First-principles data

According to LC-ωPBE-D3(BJ)/SMD//B3LYP-D4, F⁻-induced Si–O bond scission of Si(OH)$_{3}$-OH in water (with 4 extra explicit water molecules and 1 M etchant, via an associative route) (remark: this method missed its lab check) has an effective activation Gibbs energy at 25 °C (maximum rise above the lowest preceding minimum, reactants included) of 80.4 kJ mol⁻¹ and a log10 of the Eyring rate constant per bond (s⁻¹) at 25 °C and 1 M etchant of -1.3.
At the hybrid DFT (HSE06) level, an Al vacancy near the interface of pseudomorphic Al0.25Ga0.75N on GaN(0001) (3.5 Å into the Al0.25Ga0.75N from interface 2, the N face, (000-1), of GaN against Al0.25Ga0.75N, at a site bonded to 4 N) (remark: one site in one model; the defect moves or rebonds away from this site) shows a spin-only total magnetic moment of the supercell, charge state +3 of 0.00 μ_B and a minimum N–N distance across the vacancy (q = +3) of 1.26 Å.
At the PBEsol on HSE06 geometries level, the Mg–Ca complex (Mg$_{\mathrm{Al}}$–Ca$_{\mathrm{Al}}$) in alpha-aluminum oxide (charge -1, spin 1/2, about C1 symmetry, nucleus: Al with 6 O at 1.85 to 1.98 Å, 1.85 Å from the atom with the most spin) shows an aluminum-27 nuclear quadrupole coupling eQV_zz/h of -2.07 MHz and a spin density integrated over the atom's Voronoi cell of -0.001 electrons.
At the PBEsol on HSE06 geometries level, an O vacancy with 2 N in place of 2 O beside it (charge 0; 2.6 Å into the amorphous InGaZnO4 from the interface; nearest its centre are Ga at 1.0 Å, N at 1.1 Å and N at 2.0 Å) in a stack of amorphous SiO2 on amorphous InGaZnO4 (model 2) (remark: atoms' shifts narrowly missed their lab check; one small model of the interface; includes a wider rearrangement of the stack; atoms move off their sites) shows a defect-induced initial-state ΔE$_{B}$(O 1s) for one atom at a distance of 2.8 Å from the defect center of -0.80 eV, a defect-induced initial-state ΔE$_{B}$(In 3d) for one atom at a distance of 2.8 Å from the defect center of -0.66 eV, a defect-induced initial-state ΔE$_{B}$(Zn 2p) for one atom at a distance of 2.8 Å from the defect center of -0.06 eV, a defect-induced initial-state ΔE$_{B}$(O 1s) for one atom at a distance of 2.9 Å from the defect center of -0.05 eV, a defect-induced initial-state ΔE$_{B}$(O 1s) for one atom at a distance of 3.2 Å from the defect center of -0.50 eV and a defect-induced O 1s core-level binding energy shift (initial-state approximation, single atom at 3.5 Å from the defect centre, lower-valued of 2 groups there) of -0.83 eV.
According to DFT (r2SCAN), an O atom (bonded to 1 Ga and 2 Zn; 2.68 Å from the defect) at interstitial H (charge -1; as H on metal; nearest metals Ga at 1.6 Å, Zn at 1.7 Å, Zn at 2.7 Å, Ga at 2.7 Å and Ga at 3.2 Å) in amorphous Ga-Zn oxide (Ga:Zn = 1:1) (remark: not checked against measurements; a learned potential made the glass; usually not the lowest form at this charge; includes a lasting rearrangement of the glass; without the cell's charged background, about 0.2 eV higher per unit of positive charge; with the core hole its sign may differ) has an initial-state ΔBE(O 1s) vs. the O mean in the defect-free film of -0.10 eV and a change in the atom's initial-state O 1s binding energy on introducing the defect of -0.08 eV.
According to RPBE + transition-state theory with a kT/h prefactor, an O vacancy near the interface of amorphous SiO$_{2}$ on monolayer MoS$_{2}$ (8.0 Å into the amorphous SiO2 from interface 1, total charge 0, reaction: Si-Si + H2 → Si-H + H-Si) (remark: one path at one site in one model; may include a change elsewhere in the stack; not checked against measurements) has a lg(k$_{f}$/s⁻¹), ZPE-corrected, at 125 °C of -11.1, a lg(k$_{f}$/s⁻¹), ZPE-corrected, at 400 °C of -1.0, a log10(k$_{rev}$/s⁻¹) with zero-point energy correction at 125 °C of -25.1 and a log10(k$_{rev}$/s⁻¹) with zero-point energy correction at 400 °C of -9.4.
At the r2SCAN+rVV10 level, a C atom (bonded to 3 H and Si; one of 2 alike) of intact adsorbed SiMe2(NMe2)2 on fluorinated m-HfO$_{2}$(001) with 7.6 bridging F/nm² (adsorbed at an areal density of 0.95/nm²) (remark: one of several forms of this termination; the surface is metastable, as it has a lower form) shows a C–H bond length of 1.09 Å, a C–Si bond length of 1.86 Å and a Δz above the uppermost heavy atom of the adsorbate-free surface of 3.0 Å.
At the PBEsol on HSE06 geometries level, Tc at the Ge position (Tc$_{\mathrm{Ge}}$) in argutite (germania) (charge +1, spin 1, about C2h symmetry, nucleus: Tc with 6 O at 1.91 to 1.94 Å, part of the defect and with the most spin) (remark: not checked against measurements; the ground state is unsure) shows a quadrupole coupling constant C$_{Q}$ of ⁹⁹Tc of 51.9 MHz.
According to ωB97X-D3(BJ), the activated complex in the gas-phase protolytic reaction between Hf(OH)$_{2}$Cl$_{2}$ and H$_{2}$O that yields Hf(OH)$_{3}$Cl and HCl (reaction path with spin multiplicity 1) has an imaginary frequency ν‡ (absolute value) of 227 cm⁻¹ and a sum of Hirshfeld charges on the atoms of the first reactant of 0.03 e.
According to rev-vdW-DF2, an ordered monolayer of the carboxylic acid C7HF5O2 (R-COOH → RCOO* + H*, R = pentafluorophenyl, H* on a surface anion) on bare wurtzite ZnO(10-10) (1-molecule cell, 2.98 molecules/nm²) (remark: this kind of calculation missed its lab check; such changes were mostly too negative) has a work function change upon coating (vacuum level shift, no band bending) of 0.06 eV.
At the dielectric-dependent range-separated hybrid r2SCAN level, the N adatom defect in free-standing monolayer GaSe (remark: the same atoms are lower as another defect; such values missed their lab check) shows a charge-state transition level (0/+1) referenced to the VBM of 0.51 eV, a charge-state transition level (0/+1) under the CBM of 3.22 eV, a (+1/0) charge transition level relative to the vacuum level of -6.28 eV, a charge-state transition level (−1/0) referenced to the VBM of 2.41 eV, a charge-state transition level (−1/0) under the CBM of 1.32 eV and a (0/-1) charge transition level relative to the vacuum level of -4.38 eV.
At the harmonic transition-state theory on RPBE//rev-vdW-DF2 level, the reaction NH3* → NH2* + H* on Rh(111) precovered with 3.0 PF3 per nm² (1.01 nm² cell) shows a decadic logarithm of the forward rate coefficient in s⁻¹ at 200 °C of -2.4, a decadic logarithm of the forward rate coefficient in s⁻¹ at 300 °C of 0.1, a decadic logarithm of the forward rate coefficient in s⁻¹ at 400 °C of 2.0 and a log10 of the reverse rate coefficient in s⁻¹ per surface site at 300 °C, for unit coverages of the reacting species of 3.3.
According to r2SCAN on HSE06 geometries, the Mg–C complex (Mg$_{\mathrm{B}}$–C$_{\mathrm{B}}$) in zinc-blende boron nitride (charge +1, spin 1/2, about Cs symmetry, nucleus: B with 4 N at 1.53 to 1.57 Å, 1.53 Å from the atom with the most spin, mean of 2 alike) (remark: in a test radical the isotropic part was over 25% off the all-electron value) has an isotropic ¹¹B hyperfine coupling constant of -15.1 MHz and a b(¹¹B) (A∥ = a + 2b) of 1.11 MHz.
According to CCSD(T)//ωB97X-D3(BJ), the reaction CrO$_{2}$Cl$_{2}$ + HN(CH$_{3}$)$_{2}$ → CrO$_{2}$(N(CH$_{3}$)$_{2}$)Cl + HCl in the gas phase (remark: the same calculation in ωB97M-V missed its lab check on transition metals' reaction enthalpies) has a H(products) − H(reactants) at 298 K of -41.2 kJ mol⁻¹.
According to r2SCAN+rVV10, one Xe atom in amorphous silicon oxyfluoride (SiOF) whose F atomic fraction is 7% (represented by Si$_{36}$F$_{8}$O$_{68}$) (at one cell's bottleneck, in a ring of 10 Si and 10 O atoms, centred 1.55 Å from the nearest atom of the undisturbed glass, closest contact Xe to F 2.80 Å, at the transition state) (remark: the glass is a bond-switching model) has a net Bader charge of the xenon atom of 0.08 e, a maximum displacement magnitude among the glass matrix atoms of 1.26 Å and an energy cost of deforming the glass of 1.20 eV.
At the DFT (r2SCAN) level, In at the [1-210](10-13) STGB in hcp Ru (tilt axis [1-210], boundary plane (10-13)) (site of lowest segregation energy, one solute atom per 0.67 nm²) shows a closest In-Ru separation at the solute atom of 2.78 Å, an In solute charge from Bader analysis of 0.57 e and a Voronoi volume V$_{V}$ of solute In of 15.9 Å³.